When W4S3Se5 [P3m1] (+2% biaxial strain in the (0001) plane) is calculated with GFN1-xTB (tight binding), the electron band mass is 0.63 m0.
We ran r²SCAN on GaAlNP [P3m1] (-2% biaxial strain in the (0001) plane) and found that its strain energy is 11.20 meV/atom and its half-trace of the in-plane stress tensor (compression negative) is -6.055 GPa.